First-principles data

At the r²SCAN level, carbon incorporated on the oxygen sublattice in B1 magnesium monoxide (neutral defect with 2 unpaired electrons) shows a C off-site displacement Δr of 0.00 angstrom.

At the r²SCAN level, carbon incorporated on the boron sublattice in cubic boron monoarsenide in F-43m (neutral charge state with 1 unpaired electron) (remark: rough, as its electronic state depends on the k-points) shows a C off-site displacement Δr of 0.00 angstrom.

At the r²SCAN level, carbon incorporated on the oxygen sublattice in alpha-gallium sesquioxide in R-3c (q = +4, off-site relaxation to a geometry resembling C_i + neighboring vacancy) shows a C off-site displacement Δr of 1.48 angstrom.